Simulation summary

PBEsol ΔSCF on r²SCAN+rVV10 geometries predicts that a surface Zn atom (bonded to 3 O, and to O of the adsorbate; 1.2 Å below the adsorbate-free surface's top heavy atom) beside reacted iPrOH (split into C3H7O (on Zn) and H (on O)) on hydroxylated w-ZnO(0001) with a bridging OH coverage of 5.6 nm⁻² (0.92 nm⁻² coverage) (remark: the slab has an unscreened polarization field; the slab's own field lowers the top's lines by roughly 0.2 eV against the substrate's; its calibration, in a metal, may not carry over; other products may be lower) has a Zn 2p3/2 binding energy (referenced to the vacuum level of the adsorbate-free surface, calibrated to one measured line) of 1024.19 eV.